First-principles data

## Ba2TiSnO6 [Fm-3m]
WC results
V/N: 13.4 Å³ per atom